r2SCAN predicts that Mg2Pd2Zn3 (space group C2/m) has an avg. Bader vol. (Mg) of 5.9 Å^3, an avg. Bader vol. (Pd) of 24.4 Å^3 and an avg. Bader vol. (Zn) of 15.3 Å^3.

r2SCAN predicts that TlSc$_3$B (space group Pm$\bar{3}$m, cubic) has an avg. Bader vol. (Sc) of 12.5 Å^3, an avg. Bader vol. (Tl) of 42.8 Å^3 and an avg. Bader vol. (B) of 21.9 Å^3.

r2SCAN gives CrTa$_5$ (space group C2/m, monoclinic) an avg. Bader vol. (Ta) of 17.6 Å^3 and an avg. Bader vol. (Cr) of 13.9 Å^3.

r2SCAN predicts that AlCr$_5$V$_4$ (space group P4/mmm, tetragonal) has an avg. Bader vol. (V) of 11.7 Å^3, an avg. Bader vol. (Cr) of 14.4 Å^3 and an avg. Bader vol. (Al) of 12.6 Å^3.